DFT results

1. F2 In1 Tl1 (No. 38): HSE06 density 6.406 g cm⁻³, average distance from each atom to its closest neighbor 2.358 angstrom, length of lattice vector a 3.718 angstrom, b-axis lattice constant 3.715 angstrom, unit cell dimension c 13.41 angstrom, average distance from the In site to its 5 nearest neighbors 2.617 angstrom
2. Cd2 Co3 (No. 123): r²SCAN density 9.082 g cm⁻³, average distance from each atom to its closest neighbor 2.667 angstrom, length of lattice vector a 2.878 angstrom, unit cell dimension c 17.74 angstrom, average distance from the Cd site to its 8 nearest neighbors 2.779 angstrom
3. Lu3ZnN (P4/mmm): PBEsol density 10.82 g cm⁻³, average distance from each atom to its closest neighbor 2.466 angstrom, length of lattice vector a 3.373 angstrom, unit cell dimension c 8.153 angstrom, mean first-shell distance ⟨R⟩ for the Lu site 2.366 angstrom
4. Ca2 N3 Ru2 (No. 12): PBEsol density 5.473 g cm⁻³, average distance from each atom to its closest neighbor 2.038 angstrom, length of lattice vector a 10.40 angstrom, b-axis lattice constant 3.363 angstrom, unit cell dimension c 5.808 angstrom, β angle of the conventional unit cell 104.4 degrees